Calculated properties

1. bcc Fe (space group Im-3m, no. 229): LDA (VWN) density of states N(E) averaged over approximately EF ± 0.2 eV 1.002 states/eV per atom, Fermi-surface average of vF 3.958 10⁵ m/s, DOS spin polarization near EF 44.49 %, maximum atom-resolved spin moment 2.165 μB [experimental value: ordered moment = 2.2 μB (bcc, for Fe, 0 K, neutron diffraction)]
2. HfGeSi4N8 (space group I-4): PBEsol (remark: doubtful) formation energy -1.0 eV atom⁻¹